First-principles data

platinum oxide (PtO₂) [R3̄m] by optB86b-vdW => volume 12.2 A^3/atom